First-principles data

Ni16Zr6Si7 G-phase
functional: DFT (r2SCAN)
modulus of elasticity in shear: 109 GPa
tensile modulus: 279 GPa

LiMgSb in P42/mmc
functional: r2SCAN+rVV10
average volume per atom: 24.1 Å^3/atom

hexagonal magnesium selenide in P63/mmc, No. 194
functional: rev-vdW-DF2
crystal density: 3.46 g cm⁻³
energy relative to competing phases: 57 meV per atom
measured: MgSe (phase not stated): density 4.21 g/cm³

orthorhombic Ga4Ni2Co3Ge2 in Immm, No. 71
functional: DFT (r2SCAN)
magnetization M: 0.23 Bohr magnetons per atom

monoclinic Pb2TlCl5 in P21/c, No. 14
functional: r2SCAN+rVV10
bulk modulus: 31 GPa

tetragonal Al9TaTi2 in I4/mmm, No. 139, H in an interstitial position (H_i)
functional: DFT (r2SCAN)
remark: in a cell of 24 atoms
H binding energy (one added atom): -0.25 eV
change in cell volume induced by one extra hydrogen atom: 1.7 Å3

monoclinic LiBiO4H2 in C2/m, No. 12, (100) surface
functional: r2SCAN+rVV10
valence band maximum below the vacuum level: 6.76 eV

Tb7FeI12 in R-3
functional: hybrid DFT (HSE06)
remark: 4f levels left out
calculated band-gap energy: 0.41 eV

cubic RhScTe in F-43m, No. 216, (110) surface
functional: DFT (r2SCAN)
adsorption energy of the undissociated H2 molecule with the r²SCAN meta-GGA: -0.18 eV

tetragonal Al3SrGe in P4/mmm, No. 123
functional: DFT (r2SCAN)
surface energy γ of the lowest-energy face in its most stable termination: 0.44 J m⁻²

rhombohedral Ga3Mg3N5 in R-3m, No. 166
functional: hybrid DFT (HSE06)
calculated band-gap energy: 1.33 eV

chalcopyrite CdSiAs2 in I-42d
functional: r2SCAN+rVV10
bulk modulus: 71 GPa

rhombohedral AlCoMo4Ti2 in R-3m, No. 166
functional: DFT (r2SCAN)
crystal density: 7.77 g cm⁻³
energy relative to competing phases: 133 meV per atom
cohesive energy: 5.20 eV atom⁻¹
Fermi-level density of states: 0.49 per eV per atom

KRu2Ge5 in I4/mcm
functional: DFT (r2SCAN)
magnetization M: 0.00 Bohr magnetons per atom

Ta2WB2 in Pmmn, (001) surface
functional: RPBE
ΔE_ads of undissociated N2 at the RPBE level: -1.75 eV

trigonal Co3FeMnSi in P3m1, No. 156
functional: DFT (r2SCAN)
magnetization M: 1.67 Bohr magnetons per atom